Computed values

DLPNO-CCSD(T)/CBS//B3LYP-D4 plus ωB97M-V/SMD solvation gives Si–O bond scission in Si(OSiH3)(OH)2-OSiH3, a molecular model of SiO2, via acidic hydrolysis with H3O⁺ in water (no additional explicit waters, 1 M etchant, associative pathway) (remark: this method missed its lab check; the change with temperature is unreliable; with so few waters the barrier may be far off) a log10 of the Eyring rate per bond in s⁻¹ (80 °C, 1 mol/L of etchant) of 0.3 and a log10 of the Eyring rate per bond in s⁻¹ (160 °C, 1 mol/L of etchant) of 1.6.
r2SCAN+rVV10 on rev-vdW-DF2 geometries predicts that an ordered monolayer of the sulfonic acid C6H6O3S (R-SO3H → RSO3* + H*, R = phenyl, H* on a surface anion) on bare tetragonal SrTiO3(001), SrO-ended (surface density 3.3 molecules per nm², 1 in each cell) (remark: not checked against measurements) has a reaction energy per molecule (from the uncoated surface and the gas, negative if favourable) of -3.34 eV.
r²SCAN gives the point defect Nb_Ge in argutite (GeO2) (lowest-energy configuration for each charge state) (remark: the supercell may bias an open shell's anisotropy; not checked against measurements) a lowest principal value of the elastic dipole (positive if it expands the crystal) (charge 0) of 7.3 eV, a middle principal value of the elastic dipole (positive if it expands the crystal) (charge 0) of 14.5 eV and a highest principal value of the elastic dipole (positive if it expands the crystal) (charge 0) of 20.9 eV.
r²SCAN gives the point defect Ga_Ta in Ta2C in #164 (remark: not checked against measurements) a solution energy (against bulk Ga and bulk Ta) of 2.73 eV.
HSE predicts that Cl on O's site next to Zr on Al's site in alpha-Al2O3 in R-3c (charge 0, spin 1, about C1 symmetry, nucleus: Cl with 3 Al at 2.11 to 2.26 Å and 1 Zr at 2.35 Å, part of the defect, 2.35 Å from the atom with the most spin) (remark: the ground state is unsure; the isotropic part lacks core polarization; in a test radical the isotropic part was over 25% off the all-electron value) has an isotropic ³⁵Cl hyperfine coupling a of -5.19 MHz and an axial ³⁵Cl hyperfine coupling b (A∥ = a + 2b) of 1.45 MHz.
rev-vdW-DF2//r2SCAN+rVV10 predicts that the etch reaction MgCl2(s) + Hdmae(g) → MgCl(dmae)(g) + HCl(g) (dmae = 2-dimethylaminoethoxide) of solid MgCl2 in R-3m (remark: only r2SCAN+rVV10 has a lab check's verdict) has an overall reaction energy per atom removed of 2.40 eV.
r2SCAN ΔSCF on r2SCAN+rVV10 geometries predicts that a C atom (bonded to 3 H and Al; C-Al 1.95 Å) of intact adsorbed AlMe2Cl on bare GaAs(110) (coverage 0.74 per nm²) (remark: its lab check passed, but had no case like this) has a core-level C 1s binding energy (from the vacuum level of the adsorbate-free surface, calibrated to one measured line) of 288.20 eV.
r2SCAN+rVV10 gives a C atom (in C5H7NiO2; bonded to H and 2 C) of the adsorbed product of the step O-H* + Ni(acac)2 → O-Ni(acac)* + Hacac on α-cristobalite SiO2(101) with 4.9 single silanols per nm² (coverage 0.61 per nm²) (remark: the product may have lower forms) a bond length C-H of 1.08 Å, a shortest bond length C-C of 1.39 Å, a longest bond length C-C of 1.41 Å and a height above the adsorbate-free surface's top heavy atom of 3.0 Å.